{"compound": "hexagonal Re₆HfB₃", "space_group": "P6₃mc", "method": "DFT (r2SCAN)", "cell volume per atom [Å^3/atom]": 12.4}
{"compound": "tetragonal RbOH (rubidium hydroxide)", "space_group": "P4mm", "method": "DFT (r2SCAN)", "cell volume per atom [Å^3/atom]": 15.3}
{"compound": "monoclinic NbCs₂SbO₆", "space_group": "C2/m", "method": "DFT (r2SCAN)", "bulk modulus B_0 [GPa]": 68}
{"compound": "Cs2HfI6", "space_group": "Fm-3m", "method": "DFT (r2SCAN)", "calculated E_g (direct) [eV]": 2.53}
{"compound": "tetragonal TlRbSe₂", "space_group": "I4/mcm", "method": "r2SCAN+rVV10", "calculated E_g (direct) [eV]": 1.51}
{"compound": "tetragonal MnRb₂Br₄", "space_group": "I4/mmm", "method": "r2SCAN with spin-orbit coupling in second variation", "μ_orb of the most magnetic atom (r2SCAN) [Bohr magnetons]": 0.008}
{"compound": "cubic VCu₄SCl₆", "space_group": "F4̄3m", "method": "r2SCAN+U", "total magnetic moment per atom [μ_B/atom]": 0.08}
{"compound": "beta-PbO2", "space_group": "P42/mnm", "expt.": "density 9.375 g/cm³ (plattnerite, given as specific gravity), cohesive energy 970.7 kJ/mol (298 K)", "method": "r2SCAN+rVV10", "volumetric mass density [g/cm³]": 9.49, "formation energy ΔE_cp relative to the most competing phases [meV atom⁻¹]": -53, "cohesive energy of the solid [eV atom⁻¹]": 3.96, "DOS at the Fermi level [per eV per atom]": 0.04}
{"compound": "tetragonal Co₂BaO₄", "space_group": "I4̄", "method": "r2SCAN+U", "formation energy [eV atom⁻¹]": -1.68}
{"compound": "KCO2F", "space_group": "P21/m", "method": "PBE0", "cell volume per atom [Å^3/atom]": 17.2}
{"compound": "Cs2Rb2BeP2", "space_group": "R-3m", "method": "r2SCAN+rVV10", "volumetric mass density [g/cm³]": 3.21, "formation energy ΔE_cp relative to the most competing phases [meV atom⁻¹]": 8, "cohesive energy of the solid [eV atom⁻¹]": 2.53}
{"compound": "triclinic CoCuCs₃O₅", "space_group": "P1̄", "method": "DFT (r2SCAN)", "maximum local moment m_max [Bohr magnetons]": 1.87, "magnetization [T]": 0.00, "lowest energy among non-FM spin configurations, referenced to FM [meV per magnetic atom]": -2}